Simulation summary

formula; symmetry; system; theory; remark; result
Pb2CdSnS4; Cmmm; -; PBEsol; -; volume 23.7 Å³/atom
FeCo2Sn; #123; -1.6% biaxial strain in the (001) plane; PBEsol+DMFT; -; "largest lasting moment of a d shell in the paramagnet 2.489 μB; largest instantaneous moment of a d shell 2.696 μB"
HfZrI4Cl2; #5; -; HSE06+D3(BJ); doubtful; computed band gap 0.56 eV
MoSe3; Imma; -; WC; -; computed band gap 0.00 eV
Pb2Hg2S3Te; #47; -; SevenNet-l3i5 (machine-learned potential); without LO-TO splitting; highest zone-center phonon 234 cm-1
Cr3Mo3Ge2; R32; -; r2SCAN; -; volume 13.5 Å³/atom
RhNiAl2; #225; -; MACE-MPA-0 (machine-learned potential); without LO-TO splitting; highest zone-center phonon 312 cm-1
NbZrTi2O8; #89; -; PBEsol; -; formation energy -3.07 eV/atom